Computed values

At the QSGW with the vertex level, Ca2CdO3 (space group P-3m1) shows a band gap by QSGW with the vertex of 5.32 eV and a least direct gap by QSGW with the vertex of 5.57 eV. According to r2SCAN+rVV10, a (10-13)-oriented surface of lead bromide (PbBr2) (space group P-3m1) (remark: perhaps lowered by a distortion) has a surface energy of 0.18 J/m². At the the study of a defect (r2SCAN, along one configuration coordinate) level, Sb substituting for Te in silicon ditelluride (SiTe2) (space group I-42d) shows a room-temperature width of the acceptor's emission band of 0.28 eV and a defect's Huang-Rhys factor of 7.2. At the r2SCAN level, Sm2SnSb(10-14) surface (space group R-3m) shows a surface energy of 0.66 J/m². At the a search for surface states (r2SCAN) level, ordered In0.5Ga0.5AlTe3 (space group P1) (remark: may differ on a face or cut of like energy) shows a calculated part of the gap that surface states fill of 0.00 eV, a calculated reach of filled surface states into the gap of 0.00 eV and a calculated reach of empty surface states into the gap of 0.00 eV. At the r2SCAN level, CsIr4Si4 (space group Cmmm) shows a formation energy of -0.31 eV per atom. According to r2SCAN, YSc2Ge6SbTe12 (space group P-1) has a volume of 30.5 Å³ per atom. At the the study of doping limits (r2SCAN+rVV10, against HSE06's band edges) level, KInGe4Se9S (space group C2) shows a p-type doping limit above the valence-band top of 1.25 eV, a n-type doping limit below the conduction-band bottom of 1.03 eV and a lower doping limit of 1.03 eV. According to the study of a defect (r2SCAN, against HSE06's band edges), the H interstitial in Mg2Sc2O5 (space group Cmcm) has a defect's formation energy in mid-gap, under the growth that favours it of 0.77 eV. According to r2SCAN, Ba4AgHgGeSb (space group P4/mmm) has a density of 6.19 g/cm³, an energy above competing phases of 58 meV/atom, a cohesive energy of 2.98 eV/atom and a states at Fermi level of 0.05 per eV per atom. At the r2SCAN level, the (01-12) surface of MnNi2Al3 (space group P-3m1) shows a surface energy of 1.59 J/m². At the r2SCAN+rVV10 level, the (10-10) surface of CoTe3 (space group P-31m) (no spin) shows a surface energy of 0.51 J/m². At the r2SCAN+rVV10 level, cadmium tin phosphide chalcopyrite shows a binding energy of a hydrogen-like donor of 5.8 meV, an orbital radius of a hydrogen-like donor of 93.4 Å and a static permittivity that screens a point charge of 13.2. According to r2SCAN, Sr2P7Br (space group P2_13) has an electronic permittivity by r2SCAN of 6.13. At the r2SCAN+rVV10 level, Ba2GaGeN(100) surface (space group P2_1/m) shows an ionization potential of 1.80 eV. At the r2SCAN0 level, Sr16LaHf15O47F (space group P1) shows a volume of 13.8 Å³ per atom. At the r2SCAN+U+rVV10 level, Lu3CuO6(012) surface (space group P-1) shows a surface energy of 1.47 J/m². At the HSE06 level, BaUP2 (space group R-3m) shows a calculated band gap of 0.00 eV. At the r2SCAN level, Ge2Ir4O3 (space group P-1) shows a shear modulus of 60 GPa and a Young's modulus of 148 GPa. At the r2SCAN+rVV10 level, Al2SiO5 (space group C2/c) shows a density of 4.01 g/cm³, an energy above competing phases of 77 meV/atom and a cohesive energy of 6.51 eV/atom. As measured, Al2SiO5 (β) has a density of 3.25 g/cm³. According to r2SCAN, TlTiTe2 (space group P6_3/mmc) has a density of 7.19 g/cm³, an energy above competing phases of 26 meV/atom, a cohesive energy of 3.48 eV/atom and a states at Fermi level of 0.30 per eV per atom. At the r2SCAN level, Tc3Co(001) surface (space group Pmm2) shows a surface energy of 2.58 J/m². At the r2SCAN level, Y2Zr2N3 (space group R-3m) shows a mean surface energy of the equilibrium shape of 1.16 J/m², a share of the equilibrium shape on its main form of face of 51 %, a flatness of the equilibrium shape of 1.17, an elongation of the equilibrium shape of 1, a sphericity of the equilibrium shape of 0.87 and a formation energy of a 5 nm particle of -1.464 eV per atom. At the r2SCAN+rVV10 level, β-PdBi2 shows a shear modulus of 16.6 GPa and a Young's modulus of 45.7 GPa.